crystal  symmetry  system  theory  relaxation volume change ΔV_rel on pairing [Å3]  maximum displacement d_max of the host atoms [Å]  QTAIM atomic charge q(Al) [e]  shortest Al-Mo interatomic distance [Å]  Al off-site displacement [Å]  QTAIM atomic charge q(Cl) [e]
cubic Mo  Im3̄m  substitutional Al-Cl pair (both on Mo sites), 108-site cell, d_pair = 3.23 Å, site-to-site distance 3.15 Å, 2 host neighbors in common  r²SCAN  0.5  0.08  0.99  2.72  0.07  -0.79